According to DFT (PBEsol), the (11-20) surface of ScAgTe2 in P-3m1 (10.4 Å film) has an E_surf of 0.55 J/m^2.
According to vdW-DF2, the (0001) surface of ZrTi6Ge4 in R-3m (7.0 Å film) (remark: doubtful: it includes the strain energy of another functional's geometry) has an E_surf of 1.33 J/m^2.
According to DFT (PBEsol), the (001) surface of MoNi2 in I4/mmm (5.4 Å film) has an E_surf of 2.48 J/m^2.
According to DFT-LDA, the (001) surface of clinocervantite (SbO2) (3.9 Å film) (remark: doubtful: it includes the strain energy of another functional's geometry) has an E_surf of 1.33 J/m^2.